{"formula": "I-doped ZnSe (F-43m, 6.9×10²⁰ cm⁻³, 3.12% of Se sites substituted)", "case": "periodic charge-neutral doping, pristine r2SCAN lattice constants, SOC not included", "xc": "LAK on r2SCAN geometries", "remark": "not checked against measurements", "dopant-induced VB edge shift (host-core reference) [eV]": -0.047, "spectral weight retained by the valence band edge [%]": 98, "I contribution to the valence band maximum [%]": 1.5, "ΔEC on doping (host-core aligned) [eV]": -0.022, "retained spectral weight at the conduction band minimum (CBM) [%]": 99, "I character of the CBM [%]": 0.9}
{"formula": "hexagonal GaN", "case": "complex formed by a Mg substitutional on Ga and a Ga monovacancy (Mg_Ga–V_Ga), overall spin moment 2 μB when the defect charge is +2, 1 μB when it is +1", "xc": "DD-r2SCAN + one-dimensional multiphonon theory with HSE06 coupling", "remark": "the same atoms are lower as another defect; from an extrapolated curve; such values missed their lab check badly, and real capture can be far faster", "direct nonradiative multiphonon hole capture cross section at T = 300 K, initial charge state +1 [cm²]": 5.8e-18}
{"formula": "Al_Si near the SiO2/Al0.25Ga0.75N polar-face interfaces", "case": "2.4 Å into the amorphous SiO2 from interface 1, the metal face, (0001), of Al0.25Ga0.75N against SiO2, at a site bonded to 4 O, Fermi level at the VBM of Al0.25Ga0.75N, against fcc Al and Si", "xc": "HISS", "remark": "one site in one model; a hybrid's energy for a metal is a doubtful reference; not checked against measurements", "E^f (q = +1) [eV]": 1.95, "E^f (q = 0) [eV]": 2.60, "E^f (q = -1) [eV]": 3.12}
{"formula": "amorphous indium gallium zinc oxide with an atomic ratio of In:Ga:Zn = 1:3:6", "case": "O atom (bonded to 1 Ga and 2 Zn; 3.13 Å from the defect) at an O vacancy (charge +2; the missing O was bonded to 1 Ga and 3 Zn; nearest metals Zn at 2.0 Å, Zn at 2.0 Å, Ga at 2.2 Å, Zn at 2.8 Å and Ga at 3.0 Å)", "xc": "HSE06 on r2SCAN geometries", "remark": "such values missed their lab check; a learned potential made the glass; includes a lasting rearrangement of the glass; the sign means little, as η is near 1", "oxygen-17 quadrupolar coupling C_Q [MHz]": -5.67}
{"formula": "amorphous In-Ga-Zn oxide (In:Ga:Zn = 2:3:1)", "case": "O atom (bonded to 2 In, 1 Ga and 1 Zn; 3.43 Å from the defect) at an O vacancy holding two H (charge +2; as one H on metal and a hydroxyl; the missing O was bonded to 2 In and 1 Ga; nearest metals Ga at 1.8 Å, In at 2.1 Å, In at 2.5 Å, Ga at 2.9 Å and Zn at 3.1 Å)", "xc": "LAK on r2SCAN geometries", "remark": "such values missed their lab check; a learned potential made the glass", "oxygen-17 quadrupolar coupling C_Q [MHz]": 1.95}
{"formula": "cubic GaP", "case": "Re substitutional on Ga (Re_Ga), overall spin moment 1 μB when the defect charge is +1, 0 μB when it is 0", "xc": "r2SCAN meta-GGA", "remark": "from an extrapolated curve; such barriers missed their lab check, and real ones can be far lower", "classical hole-capture energy barrier from the crossing of the configuration-coordinate curves, initial charge 0 [eV]": 0.03}
{"formula": "diamond-cubic Ge", "sg": "No. 227", "case": "Pt interstitial defect (Pt_i), uncharged", "xc": "PBEsol (partly with r2SCAN force constants) + T-matrix and Boltzmann transport", "remark": "the same calculation in r2SCAN missed its lab check; from a small supercell, whose images affect the defect strongly; the host's gap nearly or wholly closes in this functional; rough, as an atom is too loosely held to be harmonic; sensitive to a small gap between the defect's levels", "critical defect concentration for a 10% drop in κL at 300 K [cm^-3]": 2.9e+18, "critical defect concentration for a 50% drop in κL at 300 K [cm^-3]": 7.2e+19}
{"formula": "beta-Si3N4", "sg": "No. 176", "case": "complex formed by a B substitutional on Si and Si on the N site (B_Si–Si_N), N site, CN = 3 (Si), d_avg = 1.73 Å, M = 1 μB (q = +1), 0 μB (q = 0)", "xc": "r2SCAN meta-GGA", "remark": "the same atoms are lower as another defect; such values missed their lab check", "free-to-bound emission linewidth at 0 K (electron capture in charge state +1) [eV]": 0.70}
{"formula": "MgO", "sg": "No. 225", "case": "complex formed by a F substitutional on O and a Ga substitutional on Mg (F_O–Ga_Mg), charge +1, spin 1/2, about C4v symmetry, nucleus: F with 5 Mg at 1.95 to 2.21 Å, part of the defect, 2.55 Å from the atom with the most spin", "xc": "r2SCAN on HSE06 geometries", "remark": "this charge is never the stable one", "Voronoi atomic spin population ρ [electrons]": 0.091}
{"formula": "clean amorphous HfO2 after replacing O with 2 Cl at 2.5 nm⁻²", "case": "recoil ejection of HfCl from the surface, HfCl with its bridging ligands kicked collectively along the outward normal, 3 Hf–O + 3 Hf–Cl + 1 Cl–Hf bonds to the surface, Hf depth 3.63 Å below the top atom, cell area 1.19 nm², 0 K", "xc": "r2SCAN meta-GGA", "remark": "not checked against measurements; a learned potential made the glass", "neutral HfCl removal energy at frozen geometry [eV]": 19.34}
{"formula": "amorphous indium gallium zinc oxide with an atomic ratio of In:Ga:Zn = 10:1:1", "case": "metal with a share of the trapped electrons at an O vacancy (charge 0)", "xc": "r2SCAN ΔSCF", "remark": "not checked against measurements; a learned potential made the glass; some sites may ionize in a larger cell; some sites include a lasting rearrangement of the glass", "In 3d BE shift vs. the defect-free film's In mean (average of 42 In sites) [eV]": -0.26, "In 3d binding energy minus its mean value in the defect-free film (minimum over 42 In sites) [eV]": -0.82, "In 3d binding energy minus its mean over In atoms in the defect-free film, highest of 42 sites where the atom in question is In [eV]": 0.29, "In 3d XPS BE shift variability between sites where the probed atom is In (1 SD, n = 42) [eV]": 0.24, "In 3d ⟨ΔEb⟩ over the 7 sites with bonds to 3 O (zero at the mean In binding energy of the film without defects) [eV]": -0.13, "In 3d ⟨ΔEb⟩ over the 24 sites with bonds to 4 O (zero at the mean In binding energy of the film without defects) [eV]": -0.30}
{"formula": "wurtzite AlN(0001) slab between two RuAl(110) contacts held at equal potential", "case": "8 cation planes thick, CsCl-type RuAl strained to fit the film, abrupt single-domain model, polarized from bottom to top, with one N vacancy in the outermost layer at the bottom interface, one per 83 Å², neutral cell", "xc": "spin-polarized r2SCAN+rVV10 on geometries relaxed without spin", "remark": "not checked against measurements; the electrode is strained by up to 6.2%; an electrode reconstructed", "uncorrected E_vac relative to N2 at 0 K [eV]": 2.48}
{"formula": "the reaction Al(C2H5)(EtCp)* → Al(C2H5)* + (EtCp)* on Al/Ru-terminated RuAl(110)", "xc": "rev-vdW-DF2", "remark": "this method puts whole depositions too far uphill; an adsorbate's ring lies on the surface, and has nearly left its metal", "reaction energy for separately adsorbed reactants and products [eV]": -0.42}
{"formula": "low-cristobalite SiO2(101) carrying 4.9 single (Q³) SiOH groups per 100 Å²", "case": "reaction O-Si(OEt)3* + OH → O-Si(OEt)2(OCHMe)* + H2O (hydrogen abstraction by a radical; following O-H* + Si(OEt)4 → O-Si(OEt)3* + EtOH; the grafted Si is bonded to one O of the surface), 1.63 nm² surface cell", "xc": "r2SCAN+rVV10", "remark": "not checked against measurements; no saddle was found", "activation energy measured from the first image of the path [eV]": 0.00, "overall kinetic barrier (largest E_later − E_earlier over all pairs of states, counting desorption) [eV]": 0.71}
{"formula": "N on Si's site with added H near the interface of nitrided SiO2 on Si(001)", "case": "z = 2.6 Å into Si, with z = 0 at interface 1", "xc": "r2SCAN meta-GGA", "remark": "one site in one model; includes a wider rearrangement of the stack; the passivant doesn't stay bonded at the defect; not checked against measurements", "defect binding energy (positive if binding is favorable) relative to H_i placed 8.6 Å inside the Si, with the Fermi energy at the VBM of Si [eV]": 2.65, "binding energy with respect to the hydrogen interstitial 8.6 Å deep in the silicon (positive when bound) for a Fermi level in the middle of the silicon band gap [eV]": 2.70}
{"formula": "C_Si with additional H in the near-interface region of SiO2/4H-SiC(11-20)", "case": "2.3 Å into the 4H-SiC from interface 1", "xc": "r2SCAN meta-GGA", "remark": "one site in one model; this method missed its lab check", "r(C-H) at charge 0 [Å]": 1.095, "harmonic C-H stretch frequency at charge 0 [cm^-1]": 2879, "anharmonic ν(C-H), q = 0 [cm^-1]": 2634, "harmonic C-D stretch wavenumber at charge state 0 [cm^-1]": 2114, "anharmonic C-D stretching frequency, charge state 0 [cm^-1]": 1985}
{"formula": "Al(C2H5)2I adspecies on the Al termination of Al3Ti(110)", "xc": "r2SCAN+rVV10//rev-vdW-DF2", "remark": "the same calculation in rev-vdW-DF2 missed its lab check on binding energies; some starts fell apart, so it may be short-lived", "G_ads (harmonic), 10 Pa, 200 °C [eV]": -0.07, "G_ads (harmonic), 10 Pa, 300 °C [eV]": 0.21}
{"formula": "rs-Zn0.67Mg0.33O with 8.33% Ga and 4.17% charge-compensating vacancies on the cation sites", "case": "zero pressure, one Zn26Mg16Ga4O48 SQS", "xc": "r2SCAN+rVV10", "remark": "not checked against measurements", "lattice parameter a [Å]": 4.224}
{"formula": "the gas-phase reaction Hf(NEtMe)(OMe)3 → Hf(OMe)3 + NEtMe", "xc": "a collision-limit estimate on ωB97M-V//PBE0-D3(BJ)", "remark": "not checked against measurements", "upper bound on log10(k∞/s⁻¹) at 200 °C": -21.1, "upper bound on log10(k∞/s⁻¹) at 300 °C": -13.9, "upper bound on log10(k∞/s⁻¹) at 400 °C": -8.8}
{"formula": "parallel bilayer of CdCl2 midway between AbC AbC and AbC BcA stacking", "case": "stacking listed bottom to top, anions in uppercase", "xc": "rev-vdW-DF2", "remark": "not checked against measurements", "relative energy with respect to AbC AbC stacking [meV per unit cell]": 13.13, "spacing of the atomic planes bounding the van der Waals gap [Å]": 3.084}
{"formula": "Ge0.875Sn0.125(001)-(2×1) with H background coverage around the reaction site, fully strained to Ge (−1.9%)", "case": "reaction SiH2Cl2(g) → SiH2Cl* + Cl* (dissociative adsorption) at the two atoms of one dimer (bare Ge and bare Ge), surface cell area 2.56 nm²", "xc": "HSE06-D3(BJ)//r2SCAN+rVV10", "remark": "r2SCAN+rVV10 missed its lab check on barriers; one random arrangement of the alloy", "forward reaction barrier from the adsorbed state [eV]": 0.51, "transition state energy with respect to the isolated reactants [eV]": -0.10, "reverse activation energy [eV]": 1.66, "overall activation energy, largest rise from any state to a later one [eV]": 0.51}
{"formula": "clean InSb(110)", "case": "reaction GaCl(g) → GaCl* (adsorption of a growth species), 1.80 nm² cell", "xc": "RPBE//r2SCAN+rVV10", "remark": "not checked against measurements", "adsorption energy (negative values indicate binding) [eV]": -0.42}
{"formula": "MnCl2 (10-14) surface", "case": "reaction Mn* + Cl* + CF3COOH(g) → Mn(CF3COO)* + HCl(g) at a top Mn atom (originally bonded to 5 Cl), surface unit cell of 1.58 nm²", "xc": "rev-vdW-DF2//r2SCAN+rVV10", "remark": "not checked against measurements", "ΔE_uptake of the ligand [eV]": 0.18}
{"formula": "initially bare Ir(111), after adsorbing 7.9 O per nm²", "case": "removal of one surface atom as IrO3(g), 0.76 nm² cell", "xc": "RPBE//r2SCAN+rVV10", "remark": "not checked against measurements; an upper bound", "removal energy at the easiest site found, with any ligands taken from the surface [eV]": 3.47}
{"formula": "cubic Y2O3", "sg": "No. 206", "case": "complex formed by a Si substitutional on Y and an O monovacancy (Si_Y–V_O), charge +2, spin 1/2, on the Y site with 6 O at a mean 2.28 Å, about C1 symmetry, nucleus: O with 4 Y at 2.19 to 2.34 Å, 2.19 Å from the atom with the most spin", "xc": "r2SCAN on HSE06 geometries", "remark": "the sign means little, as η is near 1", "¹⁷O CQ [MHz]": -0.82}
{"formula": "otherwise H-terminated Si(110)", "case": "band of the symmetric Sn-Cl stretch of Cl bonded to Sn (mixed with the motion of the slab's own bonds; 2 modes per cell) at the reacting site after the step SnCl4(g) → SnCl3* + Cl* (at two bonded surface atoms (bare Si and bare Si)), 1.3 nm² supercell", "xc": "r2SCAN+rVV10", "remark": "the product may have lower forms", "average interatomic distance in the bonds that stretch [Å]": 2.344, "interatomic force constant along the bond axis, from the Cartesian Hessian [eV/Å²]": 11.5}
{"formula": "amorphous indium gallium zinc oxide with an atomic ratio of In:Ga:Zn = 3:1:1", "case": "Zn atom (with a share of the trapped electrons; neighbours O at 2.00, 2.02 and 2.07 Å; nearest metal In at 2.60 Å; 4.19 Å from the defect) at interstitial H (charge -1; as a hydroxyl; nearest metals Zn at 2.4 Å, In at 2.6 Å, Ga at 2.6 Å, In at 2.7 Å and In at 2.9 Å)", "xc": "HSE06 ΔSCF on r2SCAN geometries", "remark": "not checked against measurements; a learned potential made the glass; metals trap two of the electrons, and in HSE06 such forms are almost never as stable as charge +1; includes a lasting rearrangement of the glass; without the cell's charged background, about 0.2 eV higher per unit of positive charge", "Zn 2p BE shift vs. mean Zn BE of the defect-free film [eV]": 0.15}
{"formula": "gaseous TaH(CH3O)2Cp2", "xc": "ωB97X-D3(BJ)", "molecular dipole moment [D]": 2.81}
{"formula": "a free-standing (101) film of 6 cation layers cut from tetragonal (P42/nmc) ZrO2", "case": "indexed on a 3.6 × 3.6 × 5.2 Å cell, with 2 H2O taken up on each face, doped with 2 Gd for Zr and 1 O vacancy per 45 Å² cell, dopants in the middle layers", "xc": "PBEsol on r2SCAN+rVV10 geometries", "remark": "not checked against measurements; sensitive to the arrangement of H", "absolute value of the change in the vacuum potential jump on dopant incorporation [eV]": 0.33}
{"formula": "the reactant complex of the gas-phase protolysis Sn(CH3O)2Cl2 + CH3OH → Sn(CH3O)3Cl + HCl", "case": "singlet", "xc": "PBE0-D3(BJ)//ωB97X-D3(BJ)", "remark": "not checked against measurements", "ΔH(298 K) relative to separated reactants [kJ mol⁻¹]": -51.0}
{"formula": "amorphous ternary oxide containing indium and gallium in a mole ratio of 1 to 1", "case": "O atom (bonded to 2 In and 1 Ga; to 2 In and 2 Ga without the defect; 3.01 Å from the defect) at interstitial H (charge +1; as a hydroxyl; nearest metals In at 2.5 Å, Ga at 2.7 Å, In at 2.7 Å, In at 2.8 Å and Ga at 2.9 Å)", "xc": "LAK on r2SCAN geometries", "remark": "such values missed their lab check; a learned potential made the glass", "oxygen-17 quadrupolar coupling C_Q [MHz]": 2.81}
{"formula": "a 2-atom Cu cluster on bare IrO2(110)", "case": "lowest form found, unreacted with the surface", "xc": "r2SCAN+rVV10", "remark": "this method missed its lab check; the thin slab distorts", "excess energy per atom relative to the bulk metal [eV]": 0.34, "binding energy per atom relative to free atoms (positive = bound) [eV]": 3.79}